Simulation summary

Task: estimate the PET-OMat-S (machine-learned potential) result for NaGaP2S7 [C2].
Answer: formation energy -0.45 eV/atom